First-principles data

| crystal | symmetry | case | theory | remark | formation energy from the elements [eV per atom] |
|---|---|---|---|---|---|
| ZrHf3N4 | Pm-3m, #221 | - | PBE | - | -1.7 |
| BiSbTe3 | R3m, #160 | freestanding sheet, 1-layer-thick film | PET-OMAD-S+D3(BJ) (machine-learned potential) | - | 0.0 |
| Cs2SnI6 | Fm-3m | - | PET-MAD-S 1.6+D3(BJ) (machine-learned potential) | - | -1.3 |
| W2CuLiNaO8 | P1, #1 | - | PBE | - | -1.9 |
| InSbSTe2 | R3m, #160 | freestanding sheet, 1-layer-thick film | PBE+D3(BJ) | - | -0.1 |
| BiTlSeTe | R3m, #160 | - | LDA | - | -0.3 |
| aluminium trichloride | C2/m, #12 | freestanding sheet, 1-layer-thick film | PET-OMat-S+D3(BJ) (machine-learned potential) | - | -1.8 |
| Zr3Ti2N5 | Immm, #71 | - | PBEsol | - | -1.9 |
| Cd3ZnO4 | Pm-3m, #221 | - | PBE+D3(BJ) | doubtful: it includes the strain energy of another functional's geometry | -1.1 |
| Co3Mn3As2P | P-6, #174 | - | PBE | - | -0.4 |
| BiAgPCl | R3m, #160 | - | rev-vdW-DF2 | - | -0.3 |
| Sn2CdCl6 | P-31m, #162 | - | PBEsol | - | -1.0 |